Q: What does r2SCAN+rVV10 give for LaCr3As3 in Pnma, no. 62?
A: The magnetic moment is 0.00 μB/atom.

Q: What does r2SCAN give for HfTi2N4 in C2/m?
A: The volumetric mass density is 6.78 g/cm^3, the decomposition energy (negative if stable) is 36 meV per atom and the cohesive energy (E_coh) is 6.71 eV per atom.

Task: estimate the r2SCAN result for VCr3Ni3 in Pm, no. 6.
Answer: volumetric mass density 7.66 g/cm^3, decomposition energy (negative if stable) 71 meV per atom, cohesive energy (E_coh) 4.21 eV per atom and Fermi-level density of states 0.58 per eV per atom

Q: What does r2SCAN+rVV10 give for TiTaBi2 in P21/m, no. 11?
A: The heat of formation is 0.04 eV per atom.

Task: estimate the r2SCAN+rVV10 result for the (1 0 2) surface of FeBi3 in Pnma, no. 62.
Answer: specific surface energy 0.36 J/m²

Task: estimate the r2SCAN result for NiTi2V2N3 in P-3m1, no. 164.
Answer: heat of formation -1.19 eV per atom

Task: estimate the r2SCAN result for CaAl2O4 in P63.
Answer: elastic shear modulus 46 GPa and Young's modulus 117 GPa

Task: estimate the r2SCAN result for Ba2Ag2WTe5 in P-1.
Answer: V/N 33.2 Å³/atom